Simulation summary

| formula | system | functional | remark | adsorption energy (negative if bound) [eV] |
|---|---|---|---|---|
| Hf(NEtMe)4 adsorbed on bare Si0.5Ge0.5(100), with buckled dimers (p(2×2)) | adsorbed as the whole molecule, 0.41 per square nanometre | HSE06-D3//r2SCAN+rVV10 | the same calculation in r2SCAN+rVV10 missed its lab check; one random arrangement of the alloy | -3.96 |